Calculated properties

According to revPBE+D3(BJ), the ordered In0.5Ga0.5N (11-20) surface (P3m1) (film thickness 10.1 Å) (remark: doubtful: it includes the strain energy of another functional's geometry) has a surface energy of 1.7 J/m2.
At the DFT-r2SCAN level, the Cr3 Se4 (001) surface (C2/m) (film thickness 16.8 Å) (remark: doubtful: it includes the strain energy of another functional's geometry) shows a surface energy of 1.2 J/m2.
According to MACE-MPA-0+D3(BJ) (machine-learned potential), the ordered Mg0.75Zn0.25O (010) surface (C2/m) (film thickness 6.0 Å) has a surface energy of 2.3 J/m2.
At the r2SCAN+D4 level, the ordered In0.8Al0.2P0.6Sb0.4 (010) surface (R3m) (film thickness 6.4 Å) (remark: doubtful: it includes the strain energy of another functional's geometry) shows a surface energy of 0.7 J/m2.
At the MACE-MPA-0 (machine-learned potential) level, the Fe1 H8 Mg2 Sr1 (10-10) surface (P-3m1) (film thickness 7.8 Å) shows a surface energy of 0.6 J/m2.
According to PBEsol+D3(BJ), the Ga1 In2 P3 (100) surface (I-4m2) (film thickness 10.1 Å) (remark: doubtful: it includes the strain energy of another functional's geometry) has a surface energy of 1.0 J/m2.
At the DFT-r2SCAN level, the B2 Fe1 Ni1 (010) surface (Pmc21) (film thickness 7.8 Å) (remark: doubtful: it includes the strain energy of another functional's geometry) shows a surface energy of 2.9 J/m2.
At the DFT-PBE level, a (110) slab of halite (NaCl) (film thickness 10.1 Å) shows a surface energy of 0.3 J/m2. In the lab, NaCl (Fm-3m) shows a surface energy of 0.3 J/m² (in air, splitting).
According to DFT-PBE, the Cr1 Mn1 Se2 (10-10) surface (P-3m1) (film thickness 6.6 Å) (remark: not the ground state) has a surface energy of 0.5 J/m2.
At the DFT-r2SCAN level, the ordered LiCl0.75Br0.25 (010) surface (C2/m) (film thickness 3.6 Å) (remark: doubtful: it includes the strain energy of another functional's geometry) shows a surface energy of 0.3 J/m2.
At the WC level, the (11-20) surface of Mn2SbBi (P-6m2) (6.3 Å film) (remark: doubtful: it includes the strain energy of another functional's geometry) shows a surface energy of 1.1 J/m2.
According to DFT-PBEsol, the Co1 Mn1 Ti2 (110) surface (P4/mmm) (film thickness 6.2 Å) (remark: doubtful) has a surface energy of 2.8 J/m2.
According to DFT-PBE, the MnP-type CoP (100) surface (film thickness 10.0 Å) (remark: doubtful: it includes the strain energy of another functional's geometry) has a surface energy of 1.9 J/m2.
According to DFT-PBEsol, the Pt2Mo-type MoNi2 (001) surface (film thickness 7.6 Å) has a surface energy of 2.9 J/m2.
According to MACE-MPA-0 (machine-learned potential), the Al1 Au1 Ga1 (110) surface (P4mm) (film thickness 8.6 Å) has a surface energy of 0.6 J/m2.
According to DFT-PBEsol, a (110) slab of β-brass (CuZn) (film thickness 8.2 Å) has a surface energy of 1.3 J/m2.
At the DFT-PBEsol level, the ordered Ga0.4Al0.6P0.4As0.6 (100) surface (Imm2) (film thickness 6.0 Å) (remark: doubtful: it includes the strain energy of another functional's geometry) shows a surface energy of 0.9 J/m2.
According to DFT-PBE, the O5 Ta2 (010) surface (Cmmm) (film thickness 19.5 Å) (remark: doubtful: it includes the strain energy of another functional's geometry) has a surface energy of 0.5 J/m2.
According to DFT-PBE, the Te1 Y1 (11-20) surface (P63/mmc) (film thickness 4.2 Å) has a surface energy of 0.5 J/m2.
According to DFT-PBEsol, the Nb1 Si4 Ti1 (010) surface (Amm2) (film thickness 5.3 Å) (remark: doubtful: it includes the strain energy of another functional's geometry) has a surface energy of 2.3 J/m2.
According to DFT-PBEsol, the rock-salt NbC (001) surface (Fm-3m) (film thickness 6.7 Å) has a surface energy of 1.7 J/m2. When NbC (Fm-3m) is measured, the mean surface energy is 2.35 J/m².
At the DFT-PBE level, the (001) surface of HfTiN2 (Pmmn) (12.5 Å film) shows a surface energy of 2.7 J/m2.
At the SevenNet-0 (machine-learned potential) level, the Nb2 O8 Ta1 W1 (010) surface (Cmm2) (film thickness 3.5 Å) shows a surface energy of 1.2 J/m2.
According to DFT-PBE, the Br1 F1 Na2 (110) surface (P4/mmm) (film thickness 5.6 Å) has a surface energy of 0.0 J/m2.